Computed values

crystal & system & method & remark & electronic reaction energy [eV] & reaction free energy with each gas at 1 bar (200 °C) [eV] & reaction free energy with each gas at 1 bar (300 °C) [eV] & reaction free energy with each gas at 1 bar (400 °C) [eV] \\
\hline
the reaction W((CH3)3CN)2(N(CH3)2)2(g) + 24 N2O(g) → W(s) + 12 CO2(g) + 15 H2(g) + 26 N2(g) & - & r2SCAN+rVV10//rev-vdW-DF2 & this method missed its lab check, putting depositions too far uphill & -49.27 & -71.42 & -75.18 & -79.02 \\
overall reaction Mo(N(CH$_{3}$)$_{2}$)4(g) + 6 SiH$_{2}$I$_{2}$(g) → MoSi$_{2}$(s) + 4 SiHI$_{3}$(g) + 4 CH$_{3}$NCH$_{2}$(g) + 6 H$_{2}$(g) & - & rev-vdW-DF2 & this method missed its lab check, putting depositions too far uphill & 1.36 & -3.58 & -4.44 & -5.32 \\
the reaction Ni(tmeda)Cl2(g) + 4/21 O3(g) → Ni(s) + 6/7 tmeda(g) + 2/7 HCN(g) + 4/7 CO(g) + 2 HCl(g) & tmeda: tetramethylethylenediamine & r2SCAN+rVV10//rev-vdW-DF2 & this method missed its lab check, putting depositions too far uphill & 1.50 & -0.77 & -1.18 & -1.58 \\